With DFT (r2SCAN), we obtain for Rb₂Cr₂NpS₆ (C2/m, #12) a conduction-band effective mass along a of 0.99 mₑ and an electron effective mass along the b axis of 1.1 mₑ.

With r2SCAN+rVV10, we obtain for CaNdInBr₆ (P3̄1c, #163) an effective mass of conduction electrons within the a–b plane of 1.8 mₑ and an effective electron mass in the c direction of 1.2 mₑ.

Calculations on HfAt₂O₇ (Cmcm, #63) with DFT (r2SCAN) yield an effective electron mass in the c direction of 0.89 mₑ, an electron effective mass along the b axis of 1.8 mₑ and a conduction-band effective mass along a of 2.0 mₑ.

Calculations on K₂AuSb (Cmcm, #63) with r2SCAN+rVV10 yield an effective electron mass in the c direction of 0.17 mₑ, a conduction-band effective mass along a of 0.67 mₑ and an electron effective mass along the b axis of 0.77 mₑ.